- LiBrO3·H2O (space group P1), wavelength: 532: crystal optics for second-harmonic generation (r2SCAN's bands, shifted to HSE06's gap) birefringence at 532 nm 0.164, shortest wavelength generated by phase-matched frequency doubling 233 nm